r²SCAN+rVV10 gives the (001) surface of BiInS3 (Pnma) a surface energy of 0.27 J/m².

r2SCAN gives the (11-1) surface of Ga7Nb8BO32 (Cm) a surface energy of 0.93 J/m².

r²SCAN+rVV10 predicts that the (100) Bi$_3$SbS$_6$ surface (P2$_1$/m) has a surface energy of 0.28 J/m².

r2SCAN predicts that the (110) surface of SrMg2V2O8 (I41cd) has a surface energy of 1.28 J/m².

r²SCAN+rVV10 gives the (101) surface of HfSn15H64 (P1) a surface energy of 0.08 J/m².

r2SCAN predicts that the (310) A15 IrTi$_3$ surface (Pm-3n) has a surface energy of 2.29 J/m².

r2SCAN gives the (10-11) Ni$_2$Sc$_3$ surface (R-3) (spin-paired calculation) a surface energy of 1.33 J/m².

r²SCAN+rVV10 gives the (210) niobium tetratelluride surface (P4/mcc) a surface energy of 0.31 J/m².

r2SCAN predicts that the (110) NbLa$_2$O$_5$ surface (Pnma) has a surface energy of 0.68 J/m².

r2SCAN predicts that the (110) YCsSe$_4$ surface (P4/nbm) has a surface energy of 0.39 J/m².

r2SCAN predicts that the (221) surface of Y8C3O2 (C2/m) has a surface energy of 0.98 J/m².

r2SCAN predicts that the (041) CoLuB$_4$ surface (Pbam) (spin-paired calculation) has a surface energy of 2.27 J/m².

r2SCAN gives the (112) Pd$_7$Ca$_3$Si$_4$ surface (C2/m) a surface energy of 1.09 J/m².

r2SCAN gives the (112) Zn$_5$Ca$_2$Si surface (Cmcm) a surface energy of 1.00 J/m².

r2SCAN gives the (0001) Mg$_2$SbN surface (P6$_3$/mmc) a surface energy of 1.04 J/m².

r2SCAN gives the (201) ullmannite-type PdSbTe surface a surface energy of 0.60 J/m².

r2SCAN gives the (010) In$_2$MgCu$_2$S$_5$ surface (Cm) a surface energy of 0.58 J/m².

r2SCAN gives the (100) surface of Mg3Ag4Sn (P4/mmm) a surface energy of 0.78 J/m².

r2SCAN predicts that the (001) surface of Ca7AlRu16O48 (Cm) (remark: may be polar) has a surface energy of 0.75 J/m².

r2SCAN gives the (10-3) GaZnBa$_2$ surface (P2$_1$/m) a surface energy of 0.49 J/m².

r2SCAN gives the (01-1) surface of Na4Bi2O5 (P-1) a surface energy of 0.34 J/m².

r2SCAN predicts that the (111) Zn$_3$Zr$_3$N surface (Fd-3m) has a surface energy of 1.80 J/m².

r2SCAN gives the (110) full-Heusler TiFe$_2$Si surface (spin-paired calculation) a surface energy of 3.03 J/m².

r2SCAN gives the (100) Re$_2$Zr$_4$N surface (Fd-3m) a surface energy of 2.47 J/m².